DFT results

r2SCAN+rVV10 predicts that a free-standing (100) slab of polar orthorhombic (Pca21) ZrO2 with 2 cation layers (P ∥ c, 2 H2O(ads) per face, 26 Å² cell) (remark: not checked against measurements; sensitive to the arrangement of H; the k-mesh can miss a band edge) has an ionisation energy (mean of both faces) of 6.44 eV, an electron affinity (mean of both faces) of 1.66 eV and a computed band gap (counting any surface states) of 4.77 eV. HSE06 on r2SCAN+rVV10 geometries gives a free-standing (100) film of 6 cation layers cut from non-polar orthorhombic (Pbcn) HfO2 (indexed on a 4.9 × 5.7 × 5.2 Å cell, with 1 HF taken up on each face per 30 Å² cell) (remark: not checked against measurements; sensitive to the arrangement of H; the k-mesh can miss a band edge) an ionisation energy (mean of both faces) of 9.00 eV, an electron affinity (mean of both faces) of 2.73 eV and a computed band gap (counting any surface states) of 6.26 eV. r2SCAN+rVV10 predicts that a slab model of the monoclinic Hf0.5Zr0.5O2 (100) surface (P21/c, free-standing, 6 cation layers) (alternating Hf and Zr planes, 2 HCl adsorbed per 27 Å² cell on each surface) (remark: not checked against measurements; sensitive to the arrangement of H; the k-mesh can miss a band edge) has an ionisation energy (mean of both faces) of 7.98 eV, an electron affinity (mean of both faces) of 4.24 eV and a computed band gap (counting any surface states) of 3.74 eV.